Calculated properties

Within r2SCAN+U, Ag<sub>6</sub>CuF<sub>36</sub>Mn<sub>5</sub> (space group P-1) is found to have a volume of 12.7 Å³ per atom.
Within HSE06 hybrid DFT, Ba7Mg2Nb6O24 (space group R-3m) is found to have a volume of 13.8 Å³ per atom.
Within r2SCAN meta-GGA, N<sub>2</sub>ThZn (space group Pnma) is found to have a volume of 13.7 Å³ per atom.
Ag<sub>2</sub>BGaO<sub>4</sub> (space group I-4) was studied in r2SCAN meta-GGA, where its volume equals 11.2 Å³ per atom.
Within r2SCAN+rVV10, ISbSe<sub>2</sub>Sn (space group P321) is found to have a volume of 31.5 Å³ per atom.
cesium strontium iodide (CsSrI<sub>3</sub>) (space group Cmcm) was studied in r2SCAN meta-GGA, where its volume equals 48.5 Å³ per atom.
Within r2SCAN+rVV10, F<sub>8</sub>InTa (space group Cmmm) is found to have a volume of 13.0 Å³ per atom.
Within r2SCANh, BaRu<sub>2</sub>Zn<sub>9</sub> (space group I4<sub>1</sub>/amd) is found to have a volume of 16.7 Å³ per atom.
Within rev-vdW-DF2, Co<sub>2</sub>Ga<sub>4</sub>GeZn (space group Pm) is found to have a volume of 15.5 Å³ per atom.
BeO<sub>4</sub>Zn<sub>3</sub> (space group Pmn2<sub>1</sub>) was studied in r2SCAN+rVV10, where its volume equals 10.3 Å³ per atom.
La2BiO2 (space group Cmcm) was studied in r2SCAN+rVV10, where its volume equals 23.4 Å³ per atom.
Within HSEsol, N<sub>31</sub>Pm<sub>31</sub>SZn (space group Cm) is found to have a volume of 16.3 Å³ per atom.
Within r2SCAN meta-GGA, B<sub>36</sub>TmV<sub>17</sub> (space group Cmmm) is found to have a volume of 8.0 Å³ per atom.
BiSn<sub>2</sub>Sr (space group Cmcm) was studied in r2SCAN+rVV10, where its volume equals 31.1 Å³ per atom.
Within r2SCAN+rVV10, Al<sub>21</sub>CuS<sub>32</sub> (space group P-4m2) is found to have a volume of 18.1 Å³ per atom.
Within r2SCAN meta-GGA, AlHfO<sub>6</sub>Sb (space group P4<sub>2</sub>nm) is found to have a volume of 11.0 Å³ per atom.